According to r2SCAN+U, InZrRuO₆ (P312) has a bulk elastic modulus of 203 GPa.